Computed values

With r²SCAN+rVV10, we obtain for the etch step F2(g) → F (on a further Si) + F (on its neighbour Ge and a further Si), with the surface's Ge-Si parted (the first reaction of F2 near the Ge-Ge back bond of (*Ge)GeF3; once the site has reacted with 2 F2) on Si0.5Ge0.5(100)-(2×1), with one F on each dimer atom (1.22 nm² cell) (remark: one random arrangement of the alloy; the saddle may be that of another motion) a F···F separation in the transition state, a bond that is broken of 1.40 angstrom and a lower bound for the TS imaginary mode (magnitude) of 88 cm^-1.